DFT results

r²SCAN+rVV10 predicts that C₃₀H₂₆N₈NiO₄S₆ (P1̄) has a formation energy of -0.02 eV per atom.
r²SCAN predicts that V₂FeCo₉ (P4/mmm) has a formation energy of -0.02 eV per atom.
r²SCAN gives CaLuCuSe2S (Cmcm) a formation energy of -1.75 eV per atom.
r²SCAN gives SrAu₁₀Ga₂ (Fmmm) a formation energy of -0.26 eV per atom.
r²SCAN predicts that Na₃NpS₄ (P2/c) has a formation energy of -1.53 eV per atom.
r²SCAN predicts that RbO₃ (P2₁) has a formation energy of -0.66 eV per atom.
r²SCAN gives Ba2Ga4SnGe3 (P-4m2) a formation energy of -0.39 eV per atom.
r²SCAN predicts that Nd₃Ga (Pm3̄m) has a formation energy of -0.29 eV per atom.